[rVV10] C4HN5 (P21/c), under biaxial strain of +0.8% in the (010) plane: harmonic average of the effective mass of holes over crystal directions = 5.541 mₑ, total energy per atom referenced to zero strain = 0.198 meV/atom, average in-plane stress (tensile positive) = 0.324 GPa
[LDA] K2InBiI6 (R3): harmonic average of the effective mass of holes over crystal directions = 0.146 mₑ
[optB88-vdW+U] C6H14Fe2N4O4Te2 (P-1): harmonic average of the effective mass of holes over crystal directions = 1.918 mₑ
[r2SCAN] Cu4CdHgBr8 (Amm2): harmonic average of the effective mass of holes over crystal directions = 0.780 mₑ
[r²SCAN+rVV10] FeBi2F8 (C2/m) (remark: doubtful): harmonic average of the effective mass of holes over crystal directions = 6.991 mₑ
[PBEsol] Zn2MoO4 (C2/c), uniaxial strain ε = +2.4% along [010]: harmonic average of the effective mass of holes over crystal directions = 0.316 mₑ, total energy per atom referenced to zero strain = 1.415 meV/atom, uniaxial stress (tension positive) = 1.671 GPa
[r²SCAN+D4] Ba2AuP (R3m) (remark: doubtful): harmonic average of the effective mass of holes over crystal directions = 4.295 mₑ
[SOGGA11] CBr3F3Ge (C2/m), on the lattice of CCl3F3Ge: harmonic average of the effective mass of holes over crystal directions = 2.245 mₑ
[PBEsol] pyrite-type GeN2, uniaxial strain ε = -3% along [111] (remark: doubtful): harmonic average of the effective mass of holes over crystal directions = 0.488 mₑ
[r²SCAN-L] Li2LaYS4 (I-4m2): harmonic average of the effective mass of holes over crystal directions = 1.185 mₑ, median optical transition energy E_med = 5.996 eV
[r2SCAN] GeSi2O6 (C222), under biaxial strain of +0.8% in the (001) plane (remark: doubtful): harmonic average of the effective mass of holes over crystal directions = 2.801 mₑ
[HSE06+D3] C7H6ClNO2 (P-1) (remark: doubtful): harmonic average of the effective mass of holes over crystal directions = 4.655 mₑ
[LDA] Pb2SnTiO6 (Fm-3m), under biaxial strain of +2.25% in the (001) plane: harmonic average of the effective mass of holes over crystal directions = 0.471 mₑ
[PBEsol] wurtzite-stannite copper zinc germanium sulfide, uniaxial strain ε = +1.6% along [010]: harmonic average of the effective mass of holes over crystal directions = 0.337 mₑ, total energy per atom referenced to zero strain = 1.332 meV/atom, uniaxial stress (tension positive) = 1.542 GPa
[r2SCAN] ordered Sn0.25Ge0.75O2 (C2/m), uniaxial strain ε = +2% along [100]: harmonic average of the effective mass of holes over crystal directions = 1.428 mₑ, total energy per atom referenced to zero strain = 2.093 meV/atom, uniaxial stress (tension positive) = 3.583 GPa
[r2SCAN] YMgAsO (P4/nmm): harmonic average of the effective mass of holes over crystal directions = 0.485 mₑ, arithmetic mean of the Voigt and Reuss shear moduli = 32.59 GPa, VRH Young's modulus = 85.49 GPa, c11 = 167.3 GPa, c12 = 37.94 GPa
[SCAN+rVV10] Cu3TaS3Te (R3m), uniaxial strain ε = -2% along [1-100]: harmonic average of the effective mass of holes over crystal directions = 0.633 mₑ
[r²SCAN+rVV10] C16H11ClO (P1), uniaxial strain ε = +1.5% along [010]: harmonic average of the effective mass of holes over crystal directions = 2.682 mₑ, total energy per atom referenced to zero strain = 0.054 meV/atom, uniaxial stress (tension positive) = 0.125 GPa
[TASK] C10H12As2O4 (P-1) (remark: doubtful): harmonic average of the effective mass of holes over crystal directions = 4.176 mₑ
[HSE06] SbTlF6 (R-3) (remark: doubtful): harmonic average of the effective mass of holes over crystal directions = 6.927 mₑ
[TPSS] ordered Zr0.75Hf0.25O2 (Pmm2) (remark: doubtful): harmonic average of the effective mass of holes over crystal directions = 1.597 mₑ
[r2SCAN] Cu2CdGeS2Te2 (Fmm2) (remark: doubtful: the gap is so narrow that the bands may be inverted): harmonic average of the effective mass of holes over crystal directions = 0.210 mₑ
[r²SCAN+D3(BJ)] S (C2/c), +1.5% biaxial strain in the (100) plane: harmonic average of the effective mass of holes over crystal directions = 1.753 mₑ, total energy per atom referenced to zero strain = 0.304 meV/atom, average in-plane stress (tensile positive) = 0.168 GPa
[HSE06+D3(BJ)] C6H8N2O2S (P21/c) (remark: doubtful): harmonic average of the effective mass of holes over crystal directions = 4.300 mₑ